## RbB2F7 (Cm, No. 8)
r2SCAN+rVV10 results
formation enthalpy: -3.15 eV atom⁻¹

## Ba2SrBr6 (I4/mmm)
r2SCAN+rVV10 results
theoretical minimum vertical gap between the valence and conduction bands: 4.94 eV

## HoCu3Cl6 (holmium copper chloride) (R3, No. 146)
DFT-r2SCAN results
electronic contribution to the dielectric constant: 3.53
lowest zone-center optical phonon frequency: 38 1/cm
max. Gamma-point phonon frequency (incl. LO/TO splitting): 340 1/cm
mean infrared-active phonon frequency: 63 1/cm

## Ca3Y5As4 (R-3m)
DFT-r2SCAN results
magnetization M: 0.00 μB/atom

## V2O3(SO4)2 (P2_1/c, No. 14)
DFT-r2SCAN results
remark: without LO-TO splitting
top zone-centre optical mode: 1247 1/cm

## MgGeO3 (Ibca, No. 73)
DFT-r2SCAN results
magnetization M: 0.00 μB/atom

## Sr2ZnGeN (P2_1/m, No. 11)
r2SCAN+rVV10 results
formation enthalpy: -0.67 eV atom⁻¹

## HfSb2 (hafnium antimonide) (P4/nmm, No. 129)
DFT-r2SCAN results
formation enthalpy: -0.40 eV atom⁻¹